{"compound": "TiW3", "space_group": "Immm", "system": "on the lattice of TiCr3", "method": "SevenNet-0 (machine-learned potential)", "remark": "doubtful: it relaxed to a cell whose proportions differ from the given one's by over 8%", "lowest optical phonon at the zone centre (negative if imaginary) [cm⁻¹]": 96.17}
{"compound": "In1 K1 Se1", "space_group": "Cmcm", "method": "PET-MAD-S 1.6 (machine-learned potential)", "lowest optical phonon at the zone centre (negative if imaginary) [cm⁻¹]": 55.71}
{"compound": "CuS", "space_group": "P63mc", "method": "PBEsol", "lowest optical phonon at the zone centre (negative if imaginary) [cm⁻¹]": 24.32}
{"compound": "Be2CdSe2Te", "space_group": "Cmc21", "method": "PET-MAD-S 1.6 (machine-learned potential)", "lowest optical phonon at the zone centre (negative if imaginary) [cm⁻¹]": 50.64}